Calculated properties

formula  space group  system  method  energy relative to the unstrained cell [meV/atom]  uniaxial stress, positive in tension [GPa]
Al2CS  R3m  +1% uniaxial strain along [11-20]  DFT (LDA)  0.799  1.914